Computed values

SnO2(100) [P4_2/mnm] on top of YScO3(001) [Pnma] by r2SCAN+rVV10 => work per unit area to separate the interface into two free surfaces 3.00 J/m^2, shortest interfacial contact distance 1.98 Å, interfacial dipole shift 2.56 eV
Ni2Si/Si(110) interface, with P segregated at the interface by DFT-r2SCAN => γ_int 0.93 J/m^2
P4/mmm TiAl(110) on Fm-3m NaF(100) by r2SCAN+rVV10 (remark: this method failed a lab check: work of separation) => work per unit area to separate the interface into two free surfaces 0.38 J/m^2
Y3Si5/Si(100) interface, with Sr segregated at the interface by r2SCAN with HSE06 band edges (remark: this method failed its lab check) => n-type Schottky barrier height 0.26 eV, p-type Schottky barrier height 0.86 eV
HfC/4H-SiC(0001) interface by DFT-r2SCAN => γ_int 1.66 J/m^2
GdSi2 on Si(001), with segregated Zr by r2SCAN with HSE06 band edges (remark: this method failed its lab check; 4f levels left out) => n-type Schottky barrier height 0.40 eV, p-type Schottky barrier height 0.72 eV
TiSi2/Si(111) interface, with As segregated at the interface by DFT-r2SCAN => γ_int 1.24 J/m^2
GeTe(100) [Fm-3m] on top of InGaO3(11-20) [P6_3/mmc] by r2SCAN+rVV10 => work per unit area to separate the interface into two free surfaces 1.05 J/m^2, shortest interfacial contact distance 1.97 Å, interfacial dipole shift 0.37 eV
Ia-3 In2O3(110) on Pnma GdAlO3(100) by r2SCAN+rVV10 with HSE06 band edges (remark: 4f levels left out) => E_v(In2O3) - E_v(GdAlO3) 0.72 eV, E_c(In2O3) - E_c(GdAlO3) -3.52 eV
Ta3Sb on diamond(001) by DFT-r2SCAN => γ_int 3.90 J/m^2
Sb3Al in contact with HfO2 by DFT-r2SCAN (remark: a learned potential made the glass) => work function of the metal surface exposed by separating the interface 4.363 eV, unrelaxed interfacial separation energy per unit area 1.299 J/m^2
V2AlC/BeTe(001) interface by r2SCAN with HSE06 band edges (remark: this method failed its lab check) => n-type Schottky barrier height 1.82 eV, p-type Schottky barrier height 0.59 eV
Nb4N5 on Ga2AsSb(001) by DFT-r2SCAN => γ_int 1.48 J/m^2
Immm V3B4(001) on Pnma Cr3C2(001) by r2SCAN+rVV10 => work per unit area to separate the interface into two free surfaces 4.92 J/m^2, shortest interfacial contact distance 2.17 Å, work function of V3B4 minus that of Cr3C2 -0.90 eV
P6/mmm TaB2(10-11) on Pnma NdRhO3(100) by r2SCAN+rVV10 (remark: this method failed a lab check: work of separation) => work per unit area to separate the interface into two free surfaces 2.87 J/m^2
WSi2(001) [I4/mmm] on top of Ni3Se2(10-11) [R32] by r2SCAN+rVV10 => work per unit area to separate the interface into two free surfaces 2.16 J/m^2, shortest interfacial contact distance 2.14 Å, work function of WSi2 minus that of Ni3Se2 -0.01 eV
SiO2(101) [P4_12_12] on top of WC(11-20) [P-6m2] by r2SCAN+rVV10 (remark: this method missed its lab check) => zero-frequency relative permittivity of the film in the normal direction 4.05
TaC/AlN(0001) interface by r2SCAN with HSE06 band edges (remark: this method failed its lab check) => n-type Schottky barrier height 1.85 eV, p-type Schottky barrier height 3.76 eV
In/AlN(10-10) interface by DFT-r2SCAN => γ_int 1.88 J/m^2
Fe3Lu in contact with SiO2 by r2SCAN with HSE06 band edges (remark: a learned potential made the glass; doubtful) => p-type Schottky barrier height 5.734 eV
ZrNi2Ga/6H-SiC(000-1) interface by DFT-r2SCAN => γ_int 1.44 J/m^2
Y3Si5/GaSb(100) interface by DFT-r2SCAN => γ_int 0.36 J/m^2
Fm-3m TiC(100) on Pmc21 AlGaN2(010) [wurtzite (10-10)] by r2SCAN+rVV10 => shortest interfacial contact distance 1.57 Å, interfacial dipole shift 0.17 eV
HfZr in contact with Al2O3 by DFT-r2SCAN (remark: a learned potential made the glass; this method failed a lab check: effective work function on HfO₂) => metal gate effective work function 3.693 eV
MgF2(101) [P4_2/mnm] on top of WSe2(0001) [P6_3/mmc] by r2SCAN+rVV10 => work per unit area to separate the interface into two free surfaces 0.28 J/m^2, shortest interfacial contact distance 3.07 Å, interfacial dipole shift 0.26 eV
Ir2Si/Si(110) interface, with Hf segregated at the interface by DFT-r2SCAN => γ_int -0.84 J/m^2
junction between AlSb and Al0.8125In0.1875Sb, pseudomorphic on InAs(110) by HSE06+SOC => E_c(Al0.8125In0.1875Sb) - E_c(AlSb) -0.093 eV, E_v(AlSb) - E_v(Al0.8125In0.1875Sb) -0.163 eV, calculated bandgap of AlSb 1.362 eV, calculated bandgap of Al0.8125In0.1875Sb 1.106 eV
Ir3Hf in contact with HfSiO4 by DFT-r2SCAN (remark: a learned potential made the glass; this method failed a lab check: effective work function on HfO₂) => metal gate effective work function 4.412 eV
Zn(0001) on YOF(0001) (rhombohedral oxyfluoride structure) by r2SCAN+rVV10 with HSE06 band edges => n-type Schottky barrier height 2.85 eV
Pt2Si(100) [I4/mmm]/RbI(100) [Fm-3m] Schottky contact by r2SCAN+rVV10 with HSE06 band edges (remark: this method failed a lab check: a barrier's change between two metals on one substrate) => n-type Schottky barrier height 1.98 eV, p-type Schottky barrier height 2.62 eV
Sc/CdS(0001) interface by DFT-r2SCAN => γ_int -3.39 J/m^2
Ta5Si3/Si(100) interface, with Ge segregated at the interface by r2SCAN with HSE06 band edges (remark: this method failed its lab check) => n-type Schottky barrier height 0.50 eV, p-type Schottky barrier height 0.62 eV